DFT results

r2SCAN gives the HfPd₆O₈ (331) surface (space group #225) (remark: may be polar) a surface formation energy of 1.30 J/m2.
r2SCAN predicts that the (011) surface of Tl2GaGe2Si2BO12 (space group C2/c) has a surface formation energy of 0.81 J/m2.
r2SCAN+rVV10 gives the LaTl₂RbSeS₂ (001) surface (space group #11) a surface formation energy of 0.17 J/m2.
r2SCAN predicts that the GaAuMg₄Si (201) surface (space group #123) has a surface formation energy of 0.83 J/m2.
PBEsol predicts that the Be₂Fe₃Si₃ (111) surface (space group #123) (spin-paired calculation) has a surface formation energy of 2.40 J/m2.
r2SCAN predicts that the (211) surface of ScAuSi (space group F-43m) has a surface formation energy of 1.10 J/m2.
r2SCAN gives the Lu₃GdO₆ (211) surface (space group #206) (remark: may be polar) a surface formation energy of 1.92 J/m2.
r2SCAN predicts that the TiBi₂O₅ (310) surface (space group #36) has a surface formation energy of 0.63 J/m2.
r2SCAN gives the Ti₂HfO₆ (210) surface (space group #60) a surface formation energy of 1.30 J/m2.
r2SCAN gives the Pb₃Ac (100) surface (space group #221) a surface formation energy of 0.61 J/m2.
r2SCAN predicts that the Ga₃Mg₃N₅ (101̄1) surface (space group #160) has a surface formation energy of 1.55 J/m2.
r2SCAN predicts that the (100) surface of Ca2Pb (space group Pnma) has a surface formation energy of 0.64 J/m2.
r2SCAN predicts that the BiCu₃La₃Sb₃ (111̄) surface (space group #5) has a surface formation energy of 1.03 J/m2.
r2SCAN+D4 gives the HgS (021) surface (space group #62) a surface formation energy of 0.26 J/m2.
r2SCAN gives the (02-21) surface of K4Dy3BiS8 (space group R-3m) a surface formation energy of 0.60 J/m2.
r2SCAN gives the In₂GeS (100) surface (space group #33) a surface formation energy of 0.47 J/m2.
r2SCAN gives the GaTi₃C (310) surface (space group #221) a surface formation energy of 2.36 J/m2.
r2SCAN predicts that the Ge₃P₄ (110) surface (space group #215) has a surface formation energy of 0.77 J/m2.
r2SCAN predicts that the MgB₂C (100) surface (space group #38) has a surface formation energy of 1.51 J/m2.
r2SCAN predicts that the Pb₂Y₂Ca₄CO (001) surface (space group #123) has a surface formation energy of 0.92 J/m2.
r2SCAN predicts that the AlGa₂As₃ (010) surface (space group #36) has a surface formation energy of 0.66 J/m2.
r2SCAN gives the Nb₈Zr (011̄2) surface (space group #148) a surface formation energy of 2.17 J/m2.
r2SCAN predicts that the Al₃Sr₂ (111) surface (space group #43) has a surface formation energy of 0.70 J/m2.
r2SCAN predicts that the Pd₃ZnSe₄ (100) surface (space group #218) has a surface formation energy of 0.81 J/m2.